Calculated properties

Crystal, Symmetry, Theory, Magnetisation [T], Spin polarisation at Fermi level [%]
Y2Hf3Ge4, P41212, DFT (r2SCAN), 0.016, 1
Pt8MnLa3, R3m, DFT (r2SCAN), 0.24, 1